Computed values

Task: estimate the r2SCAN ΔSCF result for a Ga atom (neighbours O at 1.85, 1.90, 2.03 and 2.18 Å; H at 1.55 Å; nearest metal In at 2.87 Å; 1.55 Å from the defect) at interstitial H (charge -1; as H on metal; nearest metals Ga at 1.6 Å, In at 2.6 Å, Zn at 2.7 Å, In at 3.4 Å and Ga at 3.6 Å) in amorphous InGaZnO4 of low density (4.75 g/cm³) (remark: not checked against measurements; a learned potential made the glass; usually not the lowest form at this charge; without the cell's charged background, about 0.2 eV higher per unit of positive charge).
Answer: gallium 2p core-level binding energy minus its mean value in the film without defects -0.03 eV

Q: What does LAK ΔSCF on r2SCAN geometries give for a Ga atom (neighbours O at 1.83, 1.87 and 1.91 Å; H at 1.54 Å; nearest metal Ga at 3.10 Å; 1.54 Å from the defect) at interstitial H (charge -1; as H on metal; nearest metals Ga at 1.5 Å, Ga at 1.9 Å, Ga at 2.9 Å, Ga at 3.2 Å and Ga at 3.3 Å) in amorphous Ga2O3 (a-Ga2O3) (remark: not checked against measurements; a learned potential made the glass; usually not the lowest form at this charge; without the cell's charged background, about 0.2 eV higher per unit of positive charge)?
A: The gallium 2p core-level binding energy minus its mean value in the film without defects is -0.18 eV.